DFT results

## marcasite-type FeSe2 (space group Pnnm), at 4 GPa
PBEsol results
longest distance from Fe to its first shell of neighbours: 2.324 Å
change in volume: -2.655 %